DFT results

Calculations on monoclinic RbMgMnCl6(100) [C2] (9.8 Å thick film) with r2SCAN+rVV10 yield a net magnetic moment of 0.44 μB/atom.

Calculations on a sheet of CrSeBr [Pmmn] (2 layers) with rVV10+SOC yield a net magnetic moment of 1.00 μB/atom.

Calculations on orthorhombic Mn2VCr3W2O16 [Imm2] with DFT-PBEsol (remark: not the ground state) yield a net magnetic moment of 0.65 μB/atom.

With DFT-PBEsol, we obtain for Cs2InCrCl6 [Fm-3m] (remark: not the ground state) a net magnetic moment of 0.30 μB/atom.

With optPBE-vdW, we obtain for orthorhombic Mg2FeGa3 [Cmcm] a net magnetic moment of 0.23 μB/atom.

With r2SCAN+rVV10, we obtain for cubic VMnFeGa(110) [F-43m] (8.0 Å thick film) (remark: doubtful) a net magnetic moment of 1.01 μB/atom.

Calculations on NdIrP [I41md] with BLYP+U yield a net magnetic moment of 1.03 μB/atom.

With DFT-PBEsol, we obtain for LaCe3Co2Ni2N2 [Fmmm] a net magnetic moment of 0.20 μB/atom.